Computed values

PET-OMat-S (machine-learned potential) gives Co2Ge3 (C2/c, no. 15) (remark: without LO-TO splitting) a top zone-centre optical mode of 310 cm^-1.
r2SCAN meta-GGA gives Ti2Co3Ga (R-3m, no. 166) (on the lattice of Sc2Co3Ga) a mean density of states in a window of roughly ±0.2 eV centred on EF of 0.949 states/eV per atom.
HSE06 hybrid DFT predicts that UPd2Ge2 (I4/mmm) (remark: not the ground state; doubtful) has a volume of 18.7 Å³ per atom.
DFT (PBEsol) predicts that L12 TiPd3 (+2.4% biaxial strain in the (111) plane, other dimensions held) has a lowest ω_opt(Γ) (< 0 if imaginary) of 117.2 cm^-1.
DFT (PBEsol) predicts that MgSnP2O8 (C2/m, no. 12) has an E_form of -2.32 eV/atom.
vdW-DF3-opt1 predicts that KNi2Se2 (I4/mmm, no. 139) (on the lattice of KNi2S2) has a mean density of states in a window of roughly ±0.2 eV centred on EF of 1.024 states/eV per atom.
r2SCAN meta-GGA gives Pd2Cu2Sn (C2/m, no. 12) (+2% biaxial strain in the (001) plane) a R at 589 nm of 56.30 %, a real refractive index (589 nm) of 1.654, an extinction coefficient at 589 nm of 2.845, a real refractive index (193 nm) of 1.526 and an extinction coefficient at 193 nm of 1.762.
DFT-LDA predicts that Ag9Li (Pmmm, no. 47) (remark: doubtful: it includes the strain energy of another functional's geometry) has an E_form of -0.02 eV/atom.